DFT results

According to r²SCAN, LaP2Ti (R-3m) has an EFG Vzz (La) of -1.51 ×10²¹ V/m², a La-site field-gradient asymmetry parameter of 0.00, a La quadrupolar coupling constant CQ (absolute value) of 7.53 MHz, a highest zero-field quadrupole resonance frequency of the La nuclei of 1.61 MHz, an EFG Vzz (Ti) of -1.27 ×10²¹ V/m² and a Ti-site field-gradient asymmetry parameter of 0.00.

According to r²SCAN, Fe2Hf3Mn (P4/mmm) has a Hf-5d N(EF) per eV per Hf atom of 0.57, a Mn-3d N(EF) per eV per Mn atom of 1.01 and a Fe-3d N(EF) per eV per Fe atom of 0.36.

At the r²SCAN level, FeRh6Ti5 (Immm) shows a local magnetic moment on Fe of 2.92 μ_B.

At the r²SCAN level, Ga2GePd8 (C2/m) shows a ⟨q_Bader⟩(Pd) of -0.24 e, a ⟨q_Bader⟩(Ga) of 0.68 e and a ⟨q_Bader⟩(Ge) of 0.54 e.

At the r²SCAN level, Pd4Si2Y (P4_2/mnm) shows a free-carrier plasma frequency of 4.07 eV, a vF,rms of 4.94 ×10⁵ m/s, an electrical resistivity times electron MFP of 15.9 ×10⁻¹⁶ Ω m², a lowest free-carrier plasma energy of 3.73 eV, a plasma frequency along the direction where it is highest of 4.68 eV and an electrical resistivity times electron mean free path (ρ·λ) for transport along the best axis of 13.3 ×10⁻¹⁶ Ω m².

According to r²SCAN, Mn8Nb3Rh (P3m1) has an EFG Vzz (Rh) of -1.47 ×10²¹ V/m² and a Rh-site field-gradient asymmetry parameter of 0.06.

At the r²SCAN level, O6Sr2TaY (C2/m) shows an enthalpy of formation of -3.46 eV atom⁻¹.

At the r²SCAN+rVV10 level, Br4OU (I4/m) shows an E(VB) − E(VB−1) of 0.12 eV.

According to r²SCAN+rVV10, CHF2KO4S2 (P2_1/c) has an average Bader volume per K atom of 19.3 Å³, an average Bader volume per H atom of 4.9 Å³, an average Bader volume per C atom of 13.3 Å³, an average Bader volume per S atom of 5.7 Å³, an average Bader volume per O atom of 17.4 Å³ and an average Bader volume per F atom of 15.1 Å³.

According to r²SCAN, CaMg3Zn8 (P3m1) has a bulk modulus of 68 GPa.

At the r²SCAN level, AuNiPdPt (P4mm) shows a real dielectric function ε1(633 nm) of -15 and an imaginary part of the dielectric constant at a wavelength of 633 nm of 21.

According to r²SCAN, AlCr4Nb5 (P4/mmm) has a logarithmic volume derivative of the magnetic moment of 4.37 and a bulk modulus (K) of 179 GPa.